First-principles data

When the S–vacancy pair in germanium (spin magnetic moments of 1 and 0 μB in charge states -1 and -2, respectively) is calculated with HSE06 + one-dimensional multiphonon theory (remark: less sure for a partly filled level; depends on the cell's size; from an extrapolated curve; other routes probably dominate; such values missed their lab check badly, and real capture can be far faster), the hole capture cross-section σp at 450 K via direct multiphonon emission, defect charge q = -2 before capture is 8.2e-21 cm², the hole capture coefficient Cp at room temperature by direct multiphonon capture, initial charge state -2 is 7.6e-16 cm³/s and the thermal activation energy of σp near 300 K, hole capture by the defect in charge state -2 is 0.35 eV.